Q: What does r2SCAN meta-GGA give for a (10-1) slab of In5Y3S12 (space group P2_1/m, monoclinic) (terminated by half a layer of Y over InS)?
A: The Y surface-atom displacement along the outward normal, referenced to the slab center is -0.43 Å.

Task: estimate the r²SCAN+rVV10 with HSE06 band edges result for substitutional Ba on the Rb site in KRbS (space group Pnma, orthorhombic) (optimal growth conditions for forming the defect).
Answer: E_form (E_F at midgap) -0.33 eV

Task: estimate the r2SCAN meta-GGA result for a (10-2) slab of Magnéli phase V5O9 (terminated by 2 O over 2 O and O).
Answer: work function 5.38 eV

Task: estimate the r²SCAN+rVV10 result for a (010) slab of Ag2TeSeS2 (space group Cc, monoclinic) (terminated by S over Ag, from the bulk band edges).
Answer: EA 4.61 eV

Task: estimate the r²SCAN with HSE06 band edges result for Sb vacancy in Na3SbO3 (space group I-43m) (remark: further charges may be stable).
Answer: ZPL of the conduction-band-to-defect transition (initial charge state 0) 2.47 eV and relaxation energy for electron capture in charge state 0 2.39 eV

Task: estimate the r²SCAN with HSE06 band edges result for S vacancy in CdGa4P4S (space group R3m) (remark: further charges may be stable).
Answer: photoluminescence linewidth at room temperature for recombination of a valence-band hole with the defect in charge state -1 0.22 eV

Q: What does r2SCAN meta-GGA give for a (0001) slab of Pt7Ni2 (space group P-31m, trigonal) (terminated by 3 Pt over Ni2Pt)?
A: The directionally averaged tensile surface stress is 3.0 N/m.

Q: What does r²SCAN with HSE06 band edges give for substitutional C on the P site in Al2AsP (space group P-4m2, tetragonal) (optimal growth conditions for forming the defect)?
A: The formation energy at the VBM for charge state 0 is 2.22 eV and the formation energy at the VBM for charge state -1 is 2.29 eV.